With r2SCAN+rVV10, we obtain for the reaction Si-O + HBr → Si-Br + H-O of one molecule with one Si-O bond in HfSiO4 in non-crystalline form (single site chosen for a low-energy TS and product: bond length 1.6 Å, Si under attack bound to 4 O, departing O bound to 2 Si with a bond angle of 130°) (remark: a learned potential made the glass; other bonds change too) a change in zero-point energy on forming the prereaction complex from the gas-phase molecule and the empty glass of 0.06 eV. With r2SCAN+rVV10, we obtain for the reaction Si-O + HCl → Si-Cl + H-O of one molecule with one Si-O bond in Si4O5N2 in non-crystalline form (single typical site: bond length 1.62 Å, Si under attack with 3 O and 1 N neighbors, departing O with 2 Si neighbors and a bond angle of 124°) (remark: a learned potential made the glass) a change in zero-point energy on forming the prereaction complex from the gas-phase molecule and the empty glass of 0.06 eV. With r2SCAN+rVV10, we obtain for the reaction Si-O + H2O → Si-OH + H-O of one molecule with one Si-O bond in amorphous TiSi2O6 (at one 1.61 Å bond picked for a low transition state, with the attacked Si bonded to 4 O, and the leaving O to 1 Si and 2 Ti at angles of 111° and 138° to the bond) (remark: a learned potential made the glass; other bonds change too; counted from a lower form of the glass) a change in zero-point energy on forming the prereaction complex from the gas-phase molecule and the empty glass of 0.12 eV. With r2SCAN+rVV10, we obtain for the reaction Si-H + H2S → Si-SH + H2 of one molecule with one Si-H bond in a-SiC:H (42 at.% H, Si40C44H60) (at one Si–H bond of length 1.5 Å chosen for a low saddle-point energy, with nearest neighbours 1 H and 3 C for the attacked atom and 1 Si for the leaving atom) (remark: the glass is a bond-switching model) a change in zero-point energy on forming the prereaction complex from the gas-phase molecule and the empty glass of 0.07 eV, a ΔZPE‡ relative to the separated gas molecule and glass host of -0.02 eV and a change in zero-point energy on reaction, from the free gas and the empty glass to the reacted glass and the free by-product of -0.10 eV. Calculations on the reaction Si-N + H2 → Si-H + H-N of one molecule with one Si-N bond in Hf2Si2O5N2 in non-crystalline form (one bond of length 1.78 Å, chosen for low product energy, between the attacked Si (bound to 3 O and 1 N) and the departing N (bound to 3 Si, at 116° and 120° to the bond)) with r2SCAN+rVV10 (remark: a learned potential made the glass) yield a change in zero-point energy on forming the prereaction complex from the gas-phase molecule and the empty glass of 0.14 eV, a ΔZPE‡ relative to the separated gas molecule and glass host of 0.12 eV and a zero-point energy correction to the reaction energy (relative to the free gas and the empty glass) of 0.28 eV. With r2SCAN+rVV10, we obtain for the reaction Zr-O + H2S → Zr-SH + H-O of one molecule with one Zr-O bond in glassy ZrO₂ (scission of one 1.96 Å bond chosen for its low-energy product, with 6 O around the attacked zirconium and 2 Zr subtending 146° at the leaving oxygen) (remark: a learned potential made the glass; other bonds change too) a change in zero-point energy on forming the prereaction complex from the gas-phase molecule and the empty glass of 0.15 eV, a ΔZPE‡ relative to the separated gas molecule and glass host of 0.03 eV and a zero-point energy correction to the reaction energy (relative to the free gas and the empty glass) of 0.19 eV. Calculations on the reaction B-O + CH3OH → B-OCH3 + H-O of one molecule with one B-O bond in B/P co-doped amorphous silica (3 B and 2 P per 14 Si, Si28B6P4O75 supercell) (at a single typical bond 1.36 Å long, where the attacked boron has 3 B–O bonds and the leaving oxygen has 1 O–B and 1 O–Si bonds 139° apart) with r2SCAN+rVV10 (remark: the glass is a bond-switching model; other bonds change too) yield a change in zero-point energy on forming the prereaction complex from the gas-phase molecule and the empty glass of 0.12 eV. With r2SCAN+rVV10, we obtain for the reaction Si-H + HCl → Si-Cl + H2 of one molecule with one Si-H bond in Si-rich a-SiN:H with 13 at.% H (Si52N56H16 model) (representative 1.48 Å bond, attacked Si with 1 H, 2 N and 1 Si neighbours, leaving H with 1 Si neighbours) (remark: the glass is a bond-switching model) a change in zero-point energy on forming the prereaction complex from the gas-phase molecule and the empty glass of 0.06 eV and a change in zero-point energy on reaction, from the free gas and the empty glass to the reacted glass and the free by-product of -0.10 eV. With r2SCAN+rVV10, we obtain for the reaction In-O + H2 → In-H + H-O of one molecule with one In-O bond in InGaZnO4 in non-crystalline form (at one 2.2 Å bond chosen for a low-lying TS, where the attacked In has 5 O neighbors and the leaving O has 2 Zn and 2 In, at 103°, 104° and 105° to the bond) (remark: a learned potential made the glass; other bonds change too; includes a lasting rearrangement of the glass) a change in zero-point energy on forming the prereaction complex from the gas-phase molecule and the empty glass of 0.18 eV.